Calculated properties

Formula, Symmetry, Functional, Result
YbSiF₇, P2₁, r2SCAN, magnetisation 0.11 T
Sr₂RhP, R3m, r2SCAN+rVV10, bulk modulus 33 GPa
KNpF₈, P4/nmm, r2SCAN, energy above hull 5 meV/atom; cohesive energy 4.16 eV/atom; density 4.86 g/cm³; formation energy with spin-orbit coupling -2.971 eV/atom
Li₄FeW₃O₁₂, P2, r2SCAN+U, magnetisation 0.21 T